1T-stannic selenide, 2D slab, 1L / LDA / orientationally averaged effective hole mass (harmonic average) 0.353 m0
ordered WS1.5Se0.5 [No. 8], 2D slab, N = 2 layers / PBE / orientationally averaged effective hole mass (harmonic average) 0.978 m0
potassium metastannate [No. 62] / PBEsol / orientationally averaged effective hole mass (harmonic average) 3.370 m0
Hf2N2ClBr [No. 160] / PBE+D3(BJ) / orientationally averaged effective hole mass (harmonic average) 1.103 m0 / modulus of rigidity (Hill average) 25.60 GPa / E_Hill 66.64 GPa / elastic stiffness coefficient c11 182.9 GPa / elastic stiffness coefficient c12 86.04 GPa
Sn4SiC4Ge [No. 82] / PBE / orientationally averaged effective hole mass (harmonic average) 0.184 m0 / mixing enthalpy with respect to I-4 Si5C4Ge and I-4 Sn5C4Ge 22.05 meV/atom
chromium phosphorus tetrasulfide [No. 12], 2D slab, 1L / rev-vdW-DF2 / orientationally averaged effective hole mass (harmonic average) 1.085 m0 / largest local spin magnetic moment μ_spin 2.779 μ_B
BiSbI6 [No. 149] / PBE+D3(BJ) / orientationally averaged effective hole mass (harmonic average) 1.818 m0
In2GaP3 [P1] / PBE+D4 / orientationally averaged effective hole mass (harmonic average) 0.151 m0
Sb2SSeTe [No. 160], 2D slab, 1L / LDA / orientationally averaged effective hole mass (harmonic average) 0.620 m0
Sr3AsBr3 [No. 221] / PBEsol / orientationally averaged effective hole mass (harmonic average) 0.339 m0 / modulus of rigidity (Hill average) 20.20 GPa / E_Hill 50.23 GPa / elastic stiffness coefficient c11 80.66 GPa / elastic stiffness coefficient c12 8.53 GPa / elastic stiffness coefficient c44 13.42 GPa
BiSbSeS2 [R3m] / PBE+D3(BJ) / orientationally averaged effective hole mass (harmonic average) 0.348 m0 / modulus of rigidity (Hill average) 25.22 GPa / E_Hill 62.30 GPa / elastic stiffness coefficient c11 96.79 GPa / elastic stiffness coefficient c12 26.01 GPa / elastic stiffness coefficient c13 22.85 GPa
PbSbAsO6 [No. 149] / r²SCAN / orientationally averaged effective hole mass (harmonic average) 0.639 m0 / mixing enthalpy with respect to P-31m PbAs2O6 and P-31m PbSb2O6 15.01 meV/atom
Sb2SeSI2 [Pmc21] / PBE+D3(BJ) (remark: doubtful) / orientationally averaged effective hole mass (harmonic average) 0.793 m0
Zn3SeTe2 [No. 156] / RPBE / orientationally averaged effective hole mass (harmonic average) 0.218 m0
Na2Li4CdCl8 [No. 139] / PBE+D3(BJ) (remark: doubtful) / orientationally averaged effective hole mass (harmonic average) 1.792 m0
Al2Ga2P3As [Amm2] / LDA / orientationally averaged effective hole mass (harmonic average) 0.223 m0